First-principles data

With DFT-HSE06, we obtain for tetragonal Cu2HgCl4 [I-42m] a calculated minimum direct energy gap of 1.52 eV.
With DFT-HSE06, we obtain for monoclinic CaCO2(SO4) [C2] a calculated minimum direct energy gap of 7.22 eV.
Calculations on rhombohedral Cs3TlF6 [R-3] with DFT-HSE06 yield a calculated minimum direct energy gap of 6.04 eV.
Calculations on monoclinic NaLiGeO3 [C2/m] with DFT-r2SCAN yield a calculated minimum direct energy gap of 4.87 eV.
With DFT-PBE, we obtain for tetragonal KInS2 [I-42d] a calculated minimum direct energy gap of 1.95 eV.
With DFT-HSE06, we obtain for tetragonal ThTiO4 [I4_1/a] a calculated minimum direct energy gap of 5.62 eV, a density ρ of 7.33 g/cc and a decomposition energy (negative if stable) of 23 meV per atom.
Calculations on monoclinic Lu2WO6 [P2/c] with DFT-HSE06 yield a calculated minimum direct energy gap of 4.81 eV, a density ρ of 9.70 g/cc and a decomposition energy (negative if stable) of -13 meV per atom.
Calculations on tetragonal cesium selenide [P4/mmm] with DFT-HSE06 yield a calculated minimum direct energy gap of 1.78 eV.
Calculations on TlMgCl3 [Pnma] with DFT-r2SCAN yield a calculated minimum direct energy gap of 4.82 eV.
Calculations on monoclinic RbXeF5 [Cm] with DFT-HSE06 yield a calculated minimum direct energy gap of 5.65 eV.
Calculations on trigonal HgAsO3 [P-31m] with DFT-HSE06 yield a calculated minimum direct energy gap of 2.92 eV.
Calculations on monoclinic potassium cyanamide [C2/m] with DFT-HSE06 yield a calculated minimum direct energy gap of 4.74 eV.